Computed values

Crystal & Symmetry & System & Method & Remark & Result \\
\hline
β-Si3N4 & - & Pd incorporated on the Si sublattice, charge +1, spin 1/2, about Cs symmetry, nucleus: Si with 4 N at 1.72 to 1.73 Å, 3.15 Å from the atom with the most spin, mean of 2 alike & PBEsol on HSE06 geometries & - & spin-up minus spin-down electron count in the atom's Voronoi cell 0.006 electrons \\
alpha-quartz SiO2 & - & Ge incorporated on the Si sublattice neighboring a Cu interstitial defect, charge 0, spin 1/2, about C1 symmetry, nucleus: Si with 4 O at 1.61 to 1.62 Å, 2.78 Å from the atom with the most spin & PBEsol on HSE06 geometries & this charge is never the stable one & spin-up minus spin-down electron count in the atom's Voronoi cell 0.007 electrons \\
4H-SiC & No. 186 & B incorporated on the C sublattice neighboring S incorporated on the C sublattice, 4H polytype, charge 0, spin 1/2, on the hexagonal site of C and the quasi-cubic site of C, about C1 symmetry, nucleus: Si with 4 C at 1.88 to 1.90 Å, 2.73 Å from the atom with the most spin & r2SCAN on HSE06 geometries & probably depends on the cell's size & spin-up minus spin-down electron count in the atom's Voronoi cell 0.059 electrons \\
monoclinic HfO2 & P21/c & W on Hf's site next to a vacancy of O, charge -1, spin 3/2, on the O site with 3 Hf at a mean 2.08 Å, about C1 symmetry, nucleus: Hf with 7 O at 2.07 to 2.27 Å, 3.51 Å from the atom with the most spin & r2SCAN on HSE06 geometries & - & spin-up minus spin-down electron count in the atom's Voronoi cell 0.014 electrons \\
sapphire (Al2O3) & - & Si incorporated on the Al sublattice neighboring Y incorporated on the Al sublattice, charge 0, spin 1/2, about C3 symmetry, nucleus: O with 1 Si at 1.71 Å and 3 Al at 1.90 to 2.11 Å, 1.71 Å from the atom with the most spin, mean of 3 alike & r2SCAN on HSE06 geometries & this charge is never the stable one & spin-up minus spin-down electron count in the atom's Voronoi cell 0.029 electrons \\
cubic diamond (C) & - & substitutional N neighboring substitutional O, charge 0, spin 1/2, about Cs symmetry, nucleus: C with 4 C at 1.53 to 1.55 Å, 2.33 Å from the atom with the most spin, mean of 2 alike & r2SCAN on HSE06 geometries & - & spin-up minus spin-down electron count in the atom's Voronoi cell 0.040 electrons \\
cubic Y2O3 & Ia-3 & Zn on Y's site, charge -2, spin 1/2, on the Y site with 6 O at a mean 2.28 Å, about C1 symmetry, nucleus: Y with 6 O at 2.25 to 2.35 Å, 3.17 Å from the atom with the most spin & DD-PBE0 on HSE06 geometries & this charge is never the stable one & spin-up minus spin-down electron count in the atom's Voronoi cell 0.080 electrons \\
ordered Hf0.5Zr0.5O2 & No. 7 & La incorporated on the Zr sublattice neighboring an O vacancy, polar orthorhombic phase, Hf and Zr in alternate (001) planes, charge 0, spin 1/2, on the O site with 1 Hf and 2 Zr at a mean 2.11 Å, about C1 symmetry, nucleus: Hf with 6 O at 2.04 to 2.20 Å, with the most spin & DD-PBE0 on HSE06 geometries & - & spin-up minus spin-down electron count in the atom's Voronoi cell 0.250 electrons \\
monoclinic ZrO2 & P21/c & Ir on Zr's site, charge +1, spin 1, about C1 symmetry, nucleus: Zr with 7 O at 2.02 to 2.37 Å, 3.43 Å from the atom with the most spin & PBEsol on HSE06 geometries & the ground state is unsure & spin-up minus spin-down electron count in the atom's Voronoi cell 0.005 electrons \\
hafnon (HfSiO4) & - & Si-on-Hf antisite defect neighboring a Si-on-Hf antisite defect, charge +2, spin 1, about C1 symmetry, nucleus: Si with 4 O at 1.60 to 1.70 Å, 1.7 Å from the atom with the most spin & r2SCAN on HSE06 geometries & - & spin-up minus spin-down electron count in the atom's Voronoi cell -0.009 electrons \\
monoclinic indium gallium zinc oxide (InGaZnO4) & No. 10 & Re incorporated on the Ga sublattice, Ga and Zn ordered in rows, charge +2, spin 1, about Cs symmetry, nucleus: In with 6 O at 2.13 to 2.25 Å, 3.69 Å from the atom with the most spin, mean of 2 alike & HSE06 & - & spin-up minus spin-down electron count in the atom's Voronoi cell 0.005 electrons; Ns↑ − Ns↓ in the atom's PAW sphere 0.002 electrons; p-orbital spin population in the atom's PAW sphere 0.003 electrons; integrated d spin density inside the atomic PAW sphere 0.001 electrons \\
gallium arsenide (GaAs) & - & Zn incorporated on the Ga sublattice neighboring an As vacancy, charge -1, spin 1/2, about Cs symmetry, nucleus: Ga with 4 As at 2.45 to 2.46 Å, 4.15 Å from the atom with the most spin & HSE06 & this charge is never the stable one & spin-up minus spin-down electron count in the atom's Voronoi cell 0.024 electrons; Ns↑ − Ns↓ in the atom's PAW sphere 0.008 electrons; p-orbital spin population in the atom's PAW sphere 0.011 electrons; integrated d spin density inside the atomic PAW sphere 0.003 electrons \\
magnesium oxide (MgO) & - & F incorporated on the O sublattice neighboring Ti incorporated on the Mg sublattice, charge +1, spin 1, about C4v symmetry, nucleus: Ti with 5 O at 2.13 to 2.16 Å and 1 F at 2.24 Å, part of the defect and with the most spin & PBEsol on HSE06 geometries & - & spin-up minus spin-down electron count in the atom's Voronoi cell 1.609 electrons \\
rutile GeO2 & P42/mnm & Au on Ge's site, charge 0, spin 1/2, about C2h symmetry, nucleus: Au with 6 O at 1.96 to 2.10 Å, part of the defect and with the most spin & r2SCAN on HSE06 geometries & - & spin-up minus spin-down electron count in the atom's Voronoi cell 0.433 electrons \\
hexagonal La2O3 & - & Hf incorporated on the La sublattice neighboring Y incorporated on the La sublattice, charge 0, spin 1/2, about C1 symmetry, nucleus: La with 7 O at 2.37 to 3.14 Å, with the most spin & HSE06 & - & spin-up minus spin-down electron count in the atom's Voronoi cell 0.137 electrons; Ns↑ − Ns↓ in the atom's PAW sphere 0.002 electrons; p-orbital spin population in the atom's PAW sphere 0.005 electrons; integrated d spin density inside the atomic PAW sphere 0.054 electrons; atomic f spin population ρf (PAW sphere) 0.013 electrons \\
gallium nitride (GaN) & - & As incorporated on the N sublattice neighboring Mn incorporated on the Ga sublattice, charge +1, spin 3/2, about Cs symmetry, nucleus: Ga with 4 N at 1.93 to 1.95 Å, 3.29 Å from the atom with the most spin, mean of 2 alike & PBEsol on HSE06 geometries & - & spin-up minus spin-down electron count in the atom's Voronoi cell 0.013 electrons \\